Calculations on thulium palladium silicide (TmPd2Si2) (space group I4/mmm) with GGA-PBE yield a ρ of 8.59 g cm⁻³, a formation energy with respect to competing phases of -79 meV atom⁻¹ and a DOS at E_F of 0.46 per eV per atom.
Calculations on manganese titanium molybdenum oxide (Mn2TiMoO6) (space group P1) with r²SCAN+U yield a largest atomic magnetic moment of 4.14 Bohr magnetons, a net magnetization of 0.00 T and an energy by which FM order is favored over the best competing order of -41.6 meV per magnetic atom.
With r²SCAN, we obtain for intermetallic IrPt8 (space group R-3) (ISPIN = 1) an incompressibility of 285 GPa.
Calculations on CdP8Te (space group P2) with r²SCAN yield a calculated lowest direct bandgap of 0.37 eV.
With r²SCAN+U, we obtain for Mg2SiO4 (space group Fddd) a ρ of 3.21 g cm⁻³. As measured, Mg2SiO4 (forsterite, Pnma) has a density of 3.21 g/cm³ (given as specific gravity).
Calculations on La5Ni2Sn (space group Ima2) with GGA-PBEsol yield a volume of 27 Å³/atom.
Calculations on CaH(BH4) (space group Pmn21) with HSE yield a calculated E_gap of 4.3 eV.
Calculations on platinum vanadium oxide (PtVO4) (space group I41md) with r²SCAN+rVV10 yield a ρ of 8.36 g cm⁻³, a formation energy with respect to competing phases of 8 meV atom⁻¹ and an E_coh of 5.45 eV per atom.
Calculations on barium calcium iodide (BaCaI3) (space group Cmc21) with r²SCAN+rVV10 yield an E_form of -1.7 eV per atom.
With r²SCAN+rVV10, we obtain for lithium platinum arsenide (Li2PtAs2) (space group P21/c) a magnetic moment per atom of 0.0 Bohr magnetons per atom.
With r²SCAN+rVV10, we obtain for barium osmium niobium oxide (BaOsNbO6) (space group P312) a ρ of 6.23 g cm⁻³, a formation energy with respect to competing phases of 88 meV atom⁻¹ and an E_coh of 6.23 eV per atom.
With HSE, we obtain for NbNiGa (space group F-43m) a calculated E_gap of 0.2 eV.